Simulation summary

Ra6Pt2TlBi (space group Pmc21, orthorhombic)
functional: r2SCAN+rVV10
atomic volume: 44.9 Å3/atom

NaTaSi2N4 (space group P63/mmc, hexagonal)
functional: r²SCAN
heat of formation: -1.03 eV/atom

strontium lutetium oxide (space group Cmcm, orthorhombic)
functional: r²SCAN
BTE-calculated LTC along the a axis at 300 K using r2SCAN: 12.42 W m-1 K-1
lattice thermal cond. κ_latt ∥ b (T = 300 K, r2SCAN, Boltzmann eq.): 7.98 W m-1 K-1
c-axis phonon thermal conductivity κph at T = 300 K (Boltzmann transport equation, r²SCAN meta-GGA): 6.34 W m-1 K-1
phonon mean free path at 50% cumulative lattice thermal conductivity at 300 K (BTE, r2SCAN): 27.5 nm
κL (avg., isotopically pure, 300 K, r2SCAN-BTE): 8.93 W m-1 K-1
proportion of heat-carrying phonon scattering due to four-phonon interactions in an r2SCAN BTE calculation at 300 K: 7.4 %

NdSmO3 (space group R-3, rhombohedral)
functional: HSE06+D3
highest Γ-point phonon frequency without LO–TO splitting (HSE06): 580 cm-1
HSE06 intensity of the strongest IR band as a share of the total IR intensity: 44 %
HSE06 IIR of the most intense line: 1975 km/mol per formula unit
HSE06 total integrated infrared absorption intensity per unit volume: 57.15 km/mol per Å³
strongest IR-active phonon frequency from the HSE06 hybrid functional: 279 cm-1

C10H17 (space group P-1)
functional: HSE06+D3
calculated minimum direct band gap: 3.76 eV
ρ_calc: 1.07 g/cm³
signed distance to the hull of all other phases (positive above): 78 meV atom⁻¹

YAlO (space group P4/nmm, tetragonal), (102) surface plane
functional: r²SCAN
remark: perhaps lowered by a distortion
surface formation energy: 0.90 J m⁻²

GeSiO4 (space group Cmmm, orthorhombic)
functional: HSE
magnetic moment per atom: 0.00 Bohr magnetons per atom

ZnTe2 (space group Pa-3, cubic)
functional: HSE
calculated band gap: 0.93 eV

(OF2)(CF4) (space group P21, monoclinic)
functional: HSE06+D3
calculated band gap: 6.60 eV

Y8Ir13Cu3 (space group R-3m, rhombohedral)
functional: r2SCAN, with independent particles
thin-film extinction coefficient (k) at λ = 193 nm: 1.97
n_film(193 nm): 1.66
thickness giving an optical density (OD) of 3 at a wavelength of 193 nm: 55 nm

AlF3 (space group Im-3), temperature: 300
functional: Boltzmann equation in PET-MAD, on a structure that the potential relaxed and DFT didn't
mean lattice thermal conductivity κL at 300 K (BTE, machine learning potential): 13.83 W m-1 K-1
phonon thermal conductivity in the direction of highest conductivity at 300 K from Boltzmann transport calculations with an ML potential: 13.83 W m-1 K-1
smallest principal value of the MLIP-based BTE lattice thermal conductivity tensor at 300 K: 13.83 W m-1 K-1
highest-to-lowest directional ratio of lattice thermal conductivity κl at 300 K obtained by solving the BTE with a machine learning potential (MLP): 1.00
direction-averaged LTC in the isotopically pure limit at 300 K (MLP-based phonon BTE): 13.83 W m-1 K-1
avg. phonon linewidth/frequency (300 K, BTE, ML potential): 1.34 %
measured: AlF3 (phase not stated): thermal conductivity = 0.31 W/(m K) (cross-plane, 0.194-0.544 um film on sapphire)

AuAlTe2 (space group I-42d, tetragonal)
functional: HSE06+D3
magnetic moment per atom: 0.00 Bohr magnetons per atom